DFT results

AgV4S8 [No. 119], (001) surface plane, 14.4 Å thick film; r2SCAN meta-GGA; net moment 0.40 μB/atom
CuSiO3 (copper metasilicate) [No. 51], substitutional Cl on the O site (2-fold site), 1 out of 18; r2SCAN+rVV10 (remark: not the ground state); substitution energy 3.98 eV
CuAlSe2 (copper aluminium diselenide) [No. 84], substitutional Cd on the Cu site, 1 out of 8; LC-ωPBE (remark: doubtful); calculated widest gap near the Fermi level 5.480 eV; vs expt.: undoped CuAlSe2 (I-42d): band gap = 2.6 eV
In4B4P2Sb5As [Fmm2]; r2SCAN meta-GGA; volume 23.1 Å³/atom
Al4Ga3InAs8 [No. 5], neutral Ga antisite on the Al site (site 3 of 3), pure-element reservoirs, 32-atom supercell; HSE06 hybrid DFT (remark: doubtful: it includes the strain energy of another functional's geometry); defect formation energy 0.34 eV
rhombohedral potassium niobium oxide, substitutional Cd on the Nb site, 1 out of 7; r2SCAN meta-GGA; lattice constant a 5.768 Å; lattice constant c 7.072 Å; mean distance from the doped site to its 6 nearest neighbours 2.234 Å; change in volume per atom 4.418 %
Pd4Au3 [Immm], (010) surface, 9.9 Å film; DFT (PBEsol); surface energy 1.71 J/m2
Al3PtRu2 [No. 65], neutral interstitial N, pure-element reservoirs, 24-atom supercell; r2SCAN+SOC (remark: doubtful: it includes the strain energy of another functional's geometry); defect formation energy 1.68 eV
InTaO4 (indium tantalate) [No. 30], neutral O interstitial, pure-element reservoirs, 24-atom supercell; HSE06 hybrid DFT (remark: doubtful: it includes the strain energy of another functional's geometry); defect formation energy 2.21 eV
RuMo2V3 [No. 123], (110) surface plane, 8.5 Å thick film; r2SCAN+SOC; density of states within about 0.2 eV of the Fermi level 0.859 states/eV per atom
PdCa4O6 [No. 167], substitutional K on the Ca site (6-fold site), 1 out of 16; MS-B86bl (remark: doubtful: it includes the strain energy of another functional's geometry); substitution energy 5.18 eV
Ni2LaO4 [No. 88]; HSE06 hybrid DFT; calculated widest gap near the Fermi level 0.466 eV; calculated gap between filled and empty levels 0.032 eV; largest spin moment on one atom 0.516 μB
Au2Ni4Si7 [No. 12], (001) surface plane, 7.5 Å thick film; r2SCAN meta-GGA; surface energy 1.95 J/m2
GaRhMn2 [No. 216]; N12 (remark: not the ground state); density of states within about 0.4 eV of the Fermi level 1.343 states/eV per atom; spin polarisation near the Fermi level -10.07 %; largest spin moment on one atom 2.818 μB
Sn3Ge3Cl16 [P1]; r2SCAN+rVV10; volume 26.0 Å³/atom
Sn2MgCa2BaO8 [No. 147]; r2SCAN meta-GGA; volume 14.6 Å³/atom
SnPb4SSe4 [No. 160], (11-20) surface plane, 4.3 Å thick film; rev-vdW-DF2 (remark: doubtful: it includes the strain energy of another functional's geometry); surface energy 0.36 J/m2
MoW3S2Se6 [No. 8], substitutional Nb on the W site (next to 6 Se), 1 out of 6; optB88-vdW (remark: doubtful); net spin moment of the cell 0.001 μB; largest spin moment on one atom 0.000 μB
InGa4NAs4 [Cm], neutral As vacancy (site 4 of 4), 30-atom cell; DFT-LDA; calculated gap between filled and empty levels 0.000 eV
In3Pd13 [No. 38], substitutional Cd on the In site (next to 1 In and 11 Pd), 1 out of 6; SevenNet-0 (machine-learned potential); substitution energy 0.72 eV
Sc2Sb2SeS5 [No. 6]; PET-OMat-S+D3(BJ) (machine-learned potential); shear modulus (Hill average) 18.50 GPa; Young's modulus (Hill average) 47.84 GPa; highest zone-centre vibration of the computed cell 315.4 cm⁻¹; energy of mixing from ScSbSe3 and ScSbS3 in the P21/m structure 0.243 meV/atom; Poisson's ratio (Hill average) 0.292
TlLi2 [No. 63]; HSE06 hybrid DFT; density of states within about 0.4 eV of the Fermi level 0.260 states/eV per atom
NbSe2IBr [No. 2], free-standing 2D crystal, 1L nanosheet; r2SCAN+D3(BJ); ionization energy 5.44 eV
Pt5Rh2 [No. 12], (001) surface plane, 12.2 Å thick film; r2SCAN meta-GGA; density of states within about 0.2 eV of the Fermi level 1.770 states/eV per atom
InZnZr4 [No. 12], (100) surface plane, 14.6 Å thick film; HISS; density of states within about 0.2 eV of the Fermi level 0.555 states/eV per atom
Sn4Ni2Ca3 [No. 12], substitutional Sb on the Sn site (9-fold site), 1 out of 16; HSE06 hybrid DFT; density of states within about 0.4 eV of the Fermi level 0.374 states/eV per atom
Cu6AgPt [No. 123], neutral vacant Ag site, pure-element reservoirs, 32-atom supercell; r2SCAN meta-GGA; defect formation energy 1.35 eV
Al2Sc2La [No. 127]; HSE06 hybrid DFT (remark: doubtful: it includes the strain energy of another functional's geometry); energy of formation -0.37 eV/atom
Co2Fe7 [No. 164]; vdW-DF2 (remark: doubtful: it includes the strain energy of another functional's geometry); energy of formation -0.03 eV/atom
Zn2GeSe4 [I-42d]; HSE06 hybrid DFT; calculated band gap 1.53 eV
TlBeCl3 [No. 12]; DFT (PBEsol); volume 24.5 Å³/atom
Al3Ag [No. 59], (100) surface plane, 7.3 Å thick film; DFT (PBEsol); calculated band gap 0.00 eV